DFT results

Crystal; Space group; Case; Theory; Remark; Result
o-hafnium oxide; Pca2₁, orthorhombic; V_O-Y_Hf, charge +2, spin 1/2, on the O site with 3 Hf at a mean 2.10 Å, about C1 symmetry, nucleus: O with 3 Hf at 2.03 to 2.18 Å, 4.95 Å from the atom with the most spin; r2SCAN on HSE06 geometries; the electron may be partly the host's own; "¹⁷O quadrupolar coupling constant C_Q 1.62 MHz; net spin within the atom's Voronoi cell 0.031 electrons"
sapphire (alumina); -; Se_O defect, charge +1, spin 1/2, about C2 symmetry, nucleus: O with 4 Al at 1.87 to 2.01 Å, 2.68 Å from the atom with the most spin, mean of 2 alike; r2SCAN on HSE06 geometries; this charge is never the stable one; "¹⁷O quadrupolar coupling constant C_Q 2.64 MHz; net spin within the atom's Voronoi cell 0.049 electrons"
HfZrO4; Pc; Si on Hf's site next to Ta on Hf's site, polar orthorhombic phase, Hf and Zr in alternate (001) planes, charge 0, spin 1/2, about C1 symmetry, nucleus: O with 1 Ta at 1.95 Å and 2 Zr at 2.03 to 2.11 Å, 1.95 Å from the atom with the most spin; r2SCAN on HSE06 geometries; this charge is never the stable one; "¹⁷O quadrupolar coupling constant C_Q 1.51 MHz; net spin within the atom's Voronoi cell 0.015 electrons"
monoclinic zirconia; P2₁/c, monoclinic; Pb_Zr defect, charge -1, spin 1/2, about C1 symmetry, nucleus: O with 2 Zr at 2.03 to 2.06 Å and 1 Pb at 2.30 Å, 2.3 Å from the atom with the most spin; r2SCAN on HSE06 geometries; "this charge is never the stable one; the sign means little, as η is near 1"; ¹⁷O quadrupolar coupling constant C_Q 0.86 MHz